DFT results

monoclinic CuV₂Se₆ (space group C2/m) was studied in r²SCAN+rVV10, where its mean V-site bond distance (CN = 7) equals 2.528 Å.